DFT results

r²SCAN run on triclinic Sr2CrN3 (space group P-1) finished: vibrational free energy (50 K) = 63 meV/atom, vibrational free energy (100 K) = 61 meV/atom, vibrational free energy (200 K) = 50 meV/atom, vibrational free energy (298 K) = 30 meV/atom, vibrational free energy (600 K) = -65 meV/atom, vibrational free energy (1000 K) = -248 meV/atom
r²SCAN+U run on orthorhombic Sr2FeGaO5 (space group Cmc21) finished: vibrational free energy (50 K) = 57 meV/atom, vibrational free energy (100 K) = 55 meV/atom, vibrational free energy (200 K) = 44 meV/atom, vibrational free energy (298 K) = 25 meV/atom, vibrational free energy (600 K) = -72 meV/atom, vibrational free energy (1000 K) = -256 meV/atom
r²SCAN run on monoclinic Na3Sr2TaO6 (space group C2/m) finished: vibrational free energy (50 K) = 53 meV/atom, vibrational free energy (100 K) = 51 meV/atom, vibrational free energy (200 K) = 40 meV/atom, vibrational free energy (298 K) = 20 meV/atom, vibrational free energy (600 K) = -79 meV/atom, vibrational free energy (1000 K) = -268 meV/atom
r²SCAN+rVV10 run on tetragonal AuI (space group P42/ncm) finished: vibrational free energy (50 K) = 12 meV/atom, vibrational free energy (100 K) = 0.0 meV/atom, vibrational free energy (200 K) = -40 meV/atom, vibrational free energy (298 K) = -91 meV/atom, vibrational free energy (600 K) = -292 meV/atom, vibrational free energy (1000 K) = -619 meV/atom
r²SCAN run on cubic Zn4B6O12S (space group I-43m) finished: vibrational free energy (50 K) = 107 meV/atom, vibrational free energy (100 K) = 106 meV/atom, vibrational free energy (200 K) = 101 meV/atom, vibrational free energy (298 K) = 91 meV/atom, vibrational free energy (600 K) = 32 meV/atom, vibrational free energy (1000 K) = -95 meV/atom
r²SCAN run on hexagonal NaBeAs (space group P63/mmc) finished: vibrational free energy (50 K) = 48 meV/atom, vibrational free energy (100 K) = 46 meV/atom, vibrational free energy (200 K) = 31 meV/atom, vibrational free energy (298 K) = 8 meV/atom, vibrational free energy (600 K) = -104 meV/atom, vibrational free energy (1000 K) = -309 meV/atom
r²SCAN run on Ca2TaN3 (space group Cmc21) finished: vibrational free energy (50 K) = 66 meV/atom, vibrational free energy (100 K) = 64 meV/atom, vibrational free energy (200 K) = 55 meV/atom, vibrational free energy (298 K) = 38 meV/atom, vibrational free energy (600 K) = -50 meV/atom, vibrational free energy (1000 K) = -222 meV/atom
r²SCAN+rVV10 run on monoclinic ZnMnGa4Se8 (space group C2) finished: vibrational free energy (50 K) = 29 meV/atom, vibrational free energy (100 K) = 24 meV/atom, vibrational free energy (200 K) = 3 meV/atom, vibrational free energy (298 K) = -29 meV/atom, vibrational free energy (600 K) = -169 meV/atom, vibrational free energy (1000 K) = -416 meV/atom
r²SCAN+U run on triclinic FeS2O6 (space group P-1) finished: vibrational free energy (50 K) = 88 meV/atom, vibrational free energy (100 K) = 86 meV/atom, vibrational free energy (200 K) = 76 meV/atom, vibrational free energy (298 K) = 60 meV/atom, vibrational free energy (600 K) = -22 meV/atom, vibrational free energy (1000 K) = -182 meV/atom
r²SCAN run on monoclinic Cu2HgSnSe3S (space group Cm) finished: vibrational free energy (50 K) = 25 meV/atom, vibrational free energy (100 K) = 18 meV/atom, vibrational free energy (200 K) = -7 meV/atom, vibrational free energy (298 K) = -44 meV/atom, vibrational free energy (600 K) = -200 meV/atom, vibrational free energy (1000 K) = -466 meV/atom
r²SCAN run on tetragonal Sr3Al2O6 (space group I4/mmm) finished: vibrational free energy (50 K) = 64 meV/atom, vibrational free energy (100 K) = 63 meV/atom, vibrational free energy (200 K) = 54 meV/atom, vibrational free energy (298 K) = 38 meV/atom, vibrational free energy (600 K) = -48 meV/atom, vibrational free energy (1000 K) = -218 meV/atom
r²SCAN+rVV10 run on rock-salt PbTe (space group Fm-3m) finished: vibrational free energy (50 K) = 10 meV/atom, vibrational free energy (100 K) = -1 meV/atom, vibrational free energy (200 K) = -40 meV/atom, vibrational free energy (298 K) = -91 meV/atom, vibrational free energy (600 K) = -293 meV/atom, vibrational free energy (1000 K) = -621 meV/atom
r²SCAN run on beta-NaGaO2 finished: vibrational free energy (50 K) = 63 meV/atom, vibrational free energy (100 K) = 61 meV/atom, vibrational free energy (200 K) = 51 meV/atom, vibrational free energy (298 K) = 34 meV/atom, vibrational free energy (600 K) = -57 meV/atom, vibrational free energy (1000 K) = -233 meV/atom
r²SCAN run on marcasite-type RuP2 (space group Pnnm) finished: vibrational free energy (50 K) = 57 meV/atom, vibrational free energy (100 K) = 56 meV/atom, vibrational free energy (200 K) = 49 meV/atom, vibrational free energy (298 K) = 33 meV/atom, vibrational free energy (600 K) = -53 meV/atom, vibrational free energy (1000 K) = -225 meV/atom
r²SCAN+rVV10 run on orthorhombic BaGa2Te2S2 (space group Cccm) finished: vibrational free energy (50 K) = 27 meV/atom, vibrational free energy (100 K) = 21 meV/atom, vibrational free energy (200 K) = -3 meV/atom, vibrational free energy (298 K) = -37 meV/atom, vibrational free energy (600 K) = -188 meV/atom, vibrational free energy (1000 K) = -446 meV/atom
r²SCAN run on NaAgZr2F11 (space group P-1) finished: vibrational free energy (50 K) = 47 meV/atom, vibrational free energy (100 K) = 44 meV/atom, vibrational free energy (200 K) = 29 meV/atom, vibrational free energy (298 K) = 4 meV/atom, vibrational free energy (600 K) = -110 meV/atom, vibrational free energy (1000 K) = -319 meV/atom